Relaxed structures from a DFT study of Ga on Ta's site at the 1/2⟨111⟩ screw dislocation in Ta (Im-3m)

They can include metastable forms and reference structures, such as a clean host or a free molecule. Learned potentials proposed many of the starting structures, and made any amorphous part.

The defect in the dipole's cell (GaTa404), relaxed in PBEsol with the first 222 atoms held:
405
Lattice="20.1175 -20.9409 1.3583 20.1175 20.9409 -1.3583 0 0 8.5265" pbc="T T T"
Ta 20.804 17.443 -1.094
Ta 27.516 10.471 -0.531
Ta 15.443 8.143 -0.408
Ta 23.479 8.151 -0.363
Ta 15.443 12.799 -0.393
Ta 23.48 12.792 -0.355
Ta 19.458 5.823 -0.274
Ta 19.456 10.471 -0.34
Ta 23.482 3.508 -0.218
Ta 19.46 15.12 -0.248
Ta 19.476 1.164 -0.065
Ta 19.476 19.778 -0.01
Ta 10.098 3.543 0.249
Ta 4.705 -1.177 0.336
Ta 30.21 1.193 0.26
Ta 30.211 5.833 0.265
Ta 36.921 -1.159 0.41
Ta 11.452 -3.509 0.509
Ta 14.115 5.815 0.529
Ta 26.17 8.152 0.489
Ta 14.104 10.471 0.475
Ta 26.17 12.791 0.496
Ta 26.166 3.521 0.641
Ta 18.118 8.146 0.607
Ta 22.138 10.472 0.596
Ta 18.118 12.797 0.62
Ta 8.746 1.156 0.714
Ta 32.955 1.214 0.72
Ta 22.137 5.828 0.661
Ta 22.138 15.115 0.682
Ta 31.557 -5.825 0.795
Ta 18.129 3.491 0.756
Ta 18.13 17.451 0.797
Ta 7.401 -5.836 0.891
Ta 14.124 1.143 0.868
Ta 22.152 1.173 0.875
Ta 3.366 -3.504 1.169
Ta 35.57 -3.484 1.158
Ta 7.351 -1.213 1.179
Ta 31.56 -1.156 1.185
Ta 28.863 8.154 1.301
Ta 28.854 3.51 1.389
Ta 12.771 8.145 1.365
Ta 12.771 12.797 1.38
Ta 12.771 3.489 1.484
Ta 24.823 5.833 1.543
Ta 16.779 10.472 1.513
Ta 24.824 10.471 1.48
Ta 10.095 -5.832 1.634
Ta 30.208 -3.543 1.65
Ta 10.096 -1.192 1.639
Ta 16.785 5.818 1.579
Ta 20.797 8.15 1.568
Ta 20.796 12.794 1.581
Ta 16.786 15.125 1.607
Ta 24.825 15.109 1.56
Ta 20.803 3.499 1.711
Ta 20.804 17.443 1.748
Ta 16.803 1.158 1.829
Ta 24.821 1.179 1.782
Ta 34.231 -5.815 1.916
Ta 6.049 -3.521 2.023
Ta 31.567 3.509 1.977
Ta 12.84 -1.213 2.105
Ta 28.862 -1.151 2.151
Ta 11.442 5.825 2.249
Ta 2.035 -1.172 2.281
Ta 34.24 -1.143 2.297
Ta 27.516 10.471 2.311
Ta 27.517 5.838 2.362
Ta 15.443 8.143 2.435
Ta 15.443 12.799 2.449
Ta 23.479 8.151 2.48
Ta 19.456 10.471 2.502
Ta 23.48 12.792 2.488
Ta 11.444 1.152 2.59
Ta 27.466 1.213 2.636
Ta 15.453 3.483 2.594
Ta 23.482 3.508 2.624
Ta 19.458 5.823 2.568
Ta 19.46 15.12 2.594
Ta 8.746 -8.153 2.663
Ta 8.739 -3.509 2.764
Ta 19.476 1.164 2.777
Ta 19.476 19.778 2.833
Ta 32.885 -3.49 2.888
Ta 30.21 1.193 3.102
Ta 10.098 3.543 3.091
Ta 30.211 5.833 3.107
Ta 4.705 -1.177 3.178
Ta 36.921 -1.159 3.252
Ta 26.17 8.152 3.331
Ta 14.104 10.471 3.317
Ta 26.17 12.791 3.339
Ta 11.452 -3.509 3.352
Ta 14.115 5.815 3.371
Ta 18.118 8.146 3.449
Ta 22.138 10.472 3.438
Ta 26.166 3.521 3.483
Ta 22.137 5.828 3.503
Ta 18.118 12.796 3.462
Ta 22.138 15.115 3.524
Ta 31.557 -5.825 3.637
Ta 8.746 1.156 3.556
Ta 32.955 1.214 3.562
Ta 18.129 3.491 3.598
Ta 18.13 17.451 3.639
Ta 7.401 -5.836 3.733
Ta 14.124 1.143 3.71
Ta 22.152 1.173 3.717
Ta 3.366 -3.504 4.011
Ta 35.569 -3.484 4
Ta 7.351 -1.213 4.021
Ta 31.56 -1.156 4.027
Ta 28.863 8.154 4.143
Ta 28.854 3.51 4.232
Ta 12.771 8.145 4.207
Ta 12.771 12.797 4.222
Ta 12.771 3.489 4.326
Ta 24.824 10.471 4.322
Ta 16.785 5.818 4.422
Ta 24.823 5.833 4.386
Ta 20.797 8.15 4.41
Ta 16.779 10.472 4.355
Ta 20.796 12.794 4.423
Ta 16.786 15.125 4.449
Ta 24.825 15.109 4.402
Ta 10.095 -5.832 4.476
Ta 30.208 -3.543 4.492
Ta 10.096 -1.192 4.481
Ta 24.821 1.179 4.624
Ta 20.803 3.499 4.553
Ta 20.804 17.443 4.59
Ta 16.803 1.158 4.671
Ta 34.231 -5.815 4.759
Ta 31.567 3.509 4.819
Ta 6.049 -3.521 4.865
Ta 12.84 -1.213 4.947
Ta 28.862 -1.152 4.993
Ta 2.035 -1.172 5.123
Ta 34.24 -1.143 5.139
Ta 11.441 5.825 5.091
Ta 27.517 5.837 5.204
Ta 27.516 10.471 5.153
Ta 15.443 8.143 5.277
Ta 23.479 8.151 5.322
Ta 19.456 10.471 5.344
Ta 15.443 12.799 5.292
Ta 23.48 12.792 5.33
Ta 11.444 1.152 5.432
Ta 15.453 3.483 5.436
Ta 19.458 5.823 5.41
Ta 19.46 15.12 5.436
Ta 8.746 -8.153 5.505
Ta 27.466 1.213 5.478
Ta 23.482 3.508 5.466
Ta 8.739 -3.509 5.606
Ta 19.476 1.164 5.619
Ta 32.885 -3.489 5.73
Ta 19.476 19.778 5.675
Ta 30.21 1.193 5.944
Ta 10.098 3.543 5.934
Ta 30.211 5.833 5.949
Ta 4.705 -1.177 6.02
Ta 36.921 -1.159 6.094
Ta 11.452 -3.509 6.194
Ta 14.115 5.815 6.213
Ta 26.17 8.152 6.173
Ta 14.104 10.471 6.159
Ta 26.17 12.791 6.181
Ta 26.166 3.521 6.325
Ta 22.137 5.828 6.345
Ta 18.118 8.146 6.291
Ta 22.138 10.472 6.28
Ta 18.118 12.796 6.304
Ta 8.746 1.156 6.398
Ta 32.955 1.214 6.405
Ta 18.129 3.491 6.441
Ta 22.138 15.115 6.365
Ta 31.557 -5.825 6.479
Ta 18.13 17.451 6.481
Ta 7.401 -5.836 6.575
Ta 14.124 1.143 6.553
Ta 22.152 1.173 6.559
Ta 35.569 -3.484 6.842
Ta 3.366 -3.504 6.854
Ta 7.351 -1.213 6.863
Ta 31.56 -1.156 6.869
Ta 12.771 8.145 7.049
Ta 28.863 8.154 6.985
Ta 28.854 3.51 7.073
Ta 12.771 12.797 7.063
Ta 12.771 3.489 7.168
Ta 24.823 5.833 7.227
Ta 16.779 10.472 7.197
Ta 24.824 10.471 7.163
Ta 24.825 15.109 7.244
Ta 10.095 -5.832 7.318
Ta 30.208 -3.543 7.334
Ta 10.096 -1.192 7.323
Ta 16.785 5.818 7.263
Ta 20.797 8.15 7.252
Ta 20.796 12.794 7.264
Ta 16.786 15.125 7.291
Ta 20.803 3.499 7.395
Ta 16.803 1.158 7.513
Ta 24.821 1.179 7.466
Ta 34.231 -5.815 7.6
Ta 6.049 -3.521 7.707
Ta 31.567 3.509 7.661
Ta 12.839 -1.213 7.789
Ta 28.862 -1.152 7.835
Ta 11.442 5.825 7.933
Ta 2.035 -1.172 7.965
Ta 34.24 -1.143 7.981
Ta 27.517 5.838 8.046
Ta 8.746 -8.153 8.347
Ta 11.444 1.152 8.274
Ta 27.466 1.213 8.32
Ta 15.453 3.483 8.277
Ta 8.739 -3.509 8.448
Ta 32.885 -3.489 8.572
Ta 11.431 10.471 -0.602
Ta 34.258 3.522 -0.125
Ta 6.073 5.822 -0.014
Ta 15.485 -1.179 0.117
Ta 10.094 8.146 0.264
Ta 27.535 -3.489 0.415
Ta 27.527 -8.145 0.534
Ta 11.442 -8.153 0.598
Ta 4.735 3.489 0.742
Ta 18.155 -1.172 1.025
Ta 26.182 -1.142 1.031
Ta 32.907 5.838 1.007
Ta 22.173 -3.496 1.145
Ta 8.747 5.826 1.104
Ta 18.164 -15.118 1.21
Ta 18.166 -5.824 1.232
Ta 22.178 -12.786 1.272
Ta 18.178 -10.471 1.298
Ta 22.18 -8.155 1.286
Ta 14.141 -3.521 1.258
Ta 14.141 -12.791 1.403
Ta 26.205 -10.47 1.421
Ta 14.141 -8.15 1.411
Ta 26.189 -5.82 1.373
Ta 3.385 1.16 1.489
Ta 10.094 -10.47 1.63
Ta 30.211 -8.146 1.637
Ta 35.602 1.18 1.563
Ta 20.83 -19.774 1.908
Ta 7.421 3.49 1.854
Ta 20.829 -1.166 1.964
Ta 16.823 -17.436 2.086
Ta 20.847 -15.108 2.148
Ta 16.824 -3.508 2.117
Ta 24.851 -3.487 2.149
Ta 31.559 8.155 2.078
Ta 20.846 -10.471 2.24
Ta 20.849 -5.834 2.177
Ta 11.428 10.471 2.241
Ta 16.834 -12.781 2.256
Ta 24.848 -12.791 2.299
Ta 16.836 -8.161 2.267
Ta 24.848 -8.15 2.315
Ta 12.795 -10.47 2.429
Ta 12.79 -5.838 2.379
Ta 6.065 1.144 2.444
Ta 28.874 -10.471 2.501
Ta 28.863 -5.826 2.492
Ta 38.273 1.173 2.459
Ta 34.258 3.523 2.718
Ta 6.075 5.818 2.827
Ta 23.502 -1.157 2.912
Ta 19.502 -17.437 2.992
Ta 19.503 -3.504 3.029
Ta 15.486 -1.181 2.96
Ta 23.523 -15.129 3.131
Ta 10.094 8.146 3.106
Ta 15.485 -15.105 3.179
Ta 19.506 -12.796 3.156
Ta 23.515 -10.47 3.236
Ta 19.508 -8.148 3.17
Ta 15.487 -5.836 3.197
Ta 23.524 -5.811 3.159
Ta 15.476 -10.47 3.262
Ta 27.535 -3.489 3.258
Ta 27.531 -12.794 3.363
Ta 11.442 -8.154 3.441
Ta 27.53 -8.147 3.378
Ta 4.735 3.49 3.587
Ta 32.906 5.837 3.85
Ta 22.173 -17.447 3.946
Ta 18.156 -1.173 3.866
Ta 26.181 -1.143 3.872
Ta 8.749 5.826 3.947
Ta 22.174 -3.493 3.987
Ta 18.174 -15.102 4.062
Ta 22.191 -12.809 4.111
Ta 18.166 -10.471 4.14
Ta 22.193 -8.132 4.126
Ta 18.175 -5.84 4.084
Ta 14.142 -3.522 4.1
Ta 14.139 -12.79 4.246
Ta 26.191 -5.818 4.214
Ta 26.186 -10.471 4.272
Ta 14.139 -8.15 4.254
Ta 3.385 1.161 4.331
Ta 35.601 1.178 4.405
Ta 10.094 -10.47 4.471
Ta 30.211 -8.145 4.479
Ta 20.83 -19.776 4.75
Ta 7.421 3.492 4.696
Ta 20.83 -1.165 4.806
Ta 16.825 -17.432 4.925
Ta 31.561 8.153 4.92
Ta 20.846 -15.112 4.986
Ta 20.847 -5.829 5.015
Ta 16.827 -3.511 4.956
Ta 24.852 -3.487 4.994
Ta 16.833 -12.786 5.094
Ta 24.857 -12.796 5.136
Ga 20.874 -10.471 5.079
Ta 16.834 -8.156 5.104
Ta 11.43 10.471 5.084
Ta 24.857 -8.146 5.151
Ta 12.79 -5.837 5.221
Ta 12.794 -10.47 5.276
Ta 28.87 -10.471 5.339
Ta 28.864 -5.826 5.336
Ta 6.065 1.145 5.286
Ta 38.271 1.173 5.301
Ta 34.258 3.521 5.559
Ta 6.071 5.818 5.669
Ta 19.504 -17.439 5.833
Ta 15.485 -1.179 5.802
Ta 23.502 -1.158 5.754
Ta 19.505 -3.502 5.871
Ta 10.095 8.146 5.947
Ta 15.482 -15.104 6.02
Ta 23.513 -15.112 5.973
Ta 19.504 -12.799 6.005
Ta 19.506 -8.145 6.02
Ta 15.484 -5.837 6.037
Ta 23.514 -5.83 6.001
Ta 15.496 -10.47 6.099
Ta 23.543 -10.471 6.086
Ta 27.535 -3.49 6.1
Ta 27.532 -12.797 6.204
Ta 27.532 -8.144 6.218
Ta 11.444 -8.153 6.282
Ta 4.737 3.486 6.426
Ta 18.154 -1.173 6.708
Ta 26.181 -1.144 6.715
Ta 32.907 5.837 6.692
Ta 22.175 -17.445 6.786
Ta 22.176 -3.494 6.828
Ta 8.747 5.827 6.79
Ta 18.166 -15.119 6.901
Ta 18.167 -5.823 6.923
Ta 14.142 -3.52 6.942
Ta 22.185 -12.792 6.961
Ta 18.167 -10.471 6.989
Ta 22.188 -8.147 6.976
Ta 14.14 -12.787 7.087
Ta 26.209 -10.47 7.115
Ta 14.14 -8.154 7.095
Ta 26.188 -5.817 7.056
Ta 3.385 1.16 7.172
Ta 35.602 1.178 7.246
Ta 10.097 -10.47 7.312
Ta 30.211 -8.145 7.32
Ta 7.421 3.491 7.538
Ta 20.83 -19.775 7.593
Ta 20.829 -1.165 7.649
Ta 16.825 -17.432 7.771
Ta 20.844 -15.104 7.824
Ta 16.826 -3.511 7.802
Ta 24.853 -3.483 7.833
Ta 31.56 8.153 7.762
Ta 16.837 -12.787 7.932
Ta 20.848 -10.469 7.922
Ta 16.839 -8.155 7.941
Ta 20.845 -5.837 7.853
Ta 24.852 -12.79 7.973
Ta 24.852 -8.15 7.989
Ta 12.789 -10.47 8.115
Ta 12.791 -5.838 8.063
Ta 6.065 1.144 8.128
Ta 38.272 1.172 8.144
Ta 28.871 -10.471 8.183
Ta 28.862 -5.826 8.178
Ta 23.502 -1.158 8.596
Ta 19.505 -17.438 8.675
Ta 19.506 -3.503 8.712
Ta 23.522 -15.127 8.824
Ta 19.513 -12.781 8.846
Ta 15.484 -15.103 8.862
Ta 23.513 -10.47 8.924
Ta 19.513 -8.16 8.861
Ta 15.485 -5.839 8.88
Ta 23.523 -5.813 8.852
Ta 27.527 -12.796 9.047
Ta 15.475 -10.471 8.952
Ta 22.172 -17.443 9.629
